Simulation summary

When Rb₆SeI₂Br₂ [C2/m] is calculated with r2SCAN+rVV10, the mean Bader basin volume V_Bader of Rb is 30.7 Å^3, the mean Bader basin volume V_Bader of Se is 55.7 Å^3, the mean Bader basin volume V_Bader of I is 64.2 Å^3 and the mean Bader basin volume V_Bader of Br is 49.4 Å^3.
When NiCu₄Ga [C2/m] is calculated with r²SCAN, the unscreened plasma frequency is 6.23 eV, the rms band velocity at the Fermi level is 6.78 ×10⁵ m/s, the electrical resistivity times electron MFP is 9.31 ×10⁻¹⁶ Ω m², the min. plasma freq. is 5.78 eV, the highest plasma frequency ωp in any direction is 6.92 eV and the product of resistivity and electron mean free path along the most favourable axis is 8.15 ×10⁻¹⁶ Ω m².
When ScZrInAl [P4mm] is calculated with r²SCAN, the abs. cross section per particle volume (small sphere in water, 400–700 nm) is 15 μm²/μm³ and the abs. cross section per particle volume (small sphere in water, 700–1350 nm) is 6.2 μm²/μm³.
We ran r2SCAN+rVV10 on TlHgUCl₆ [P3̄1c] and found that its U 5f orbital occupancy per atom is 2.7, its mean energy of the filled uranium 5f states measured from the valence band edge is -1.99 eV, its Cl 3p orbital occupancy per atom is 5.2 and its mean energy of the filled chlorine 3p states measured from the valence band edge is -3.25 eV.
We ran r2SCAN shifted to the HSE06 gap on LiGa(PO₄)F [P1̄] and found that its n (λ = 589 nm, E at 9° to c) is 1.61, its refractive index at 589 nm in a direction 42° from the a axis is 1.62 and its n(589 nm) at 21° from the b axis is 1.63.
When ScIrIn₅ [P4/mmm] is calculated with r²SCAN, the Re(ε) at 633 nm is -1.0 and the imaginary part of the dielectric function at 633 nm is 25.
When SrIrF6 [R-3] is calculated with r2SCAN shifted to the HSE06 gap, the static refractive index n(0) is 1.57, the high-frequency dielectric constant ε∞ is 2.46, the 589 nm refractive index is 1.68, the long-wavelength birefringence is 0.026, the Δn at 589 nm is 0.128 and the E_onset (direct absorption, α = 1/μm) is 2.20 eV.
When Ca2Mg3Si4 [C2/m] is calculated with HSE06, the computed band gap is 0.00 eV.
We ran r2SCAN+rVV10 on Tb₆CoTe₂ [Pmc2₁] and found that its mean atomic volume is 26.2 Å³/atom.
We ran r2SCAN+rVV10 on KAg₃Po₂ [C2/m] and found that its zz component of the K electric-field-gradient tensor in its principal axis system is -0.45 ×10²¹ V/m², its potassium electric field gradient (EFG) asymmetry parameter is 0.62, its abs(CQ) for K is 0.655 MHz and its max. NQR freq. (K) is 0.348 MHz.
We ran r²SCAN on Ca₈Au₂N₃ [C2/m] and found that its ρλ along the worst axis is 169 ×10⁻¹⁶ Ω m².
When Ba₆Cu₃N₅ [P4₂mc] is calculated with r²SCAN, the E_f is -0.53 eV atom⁻¹.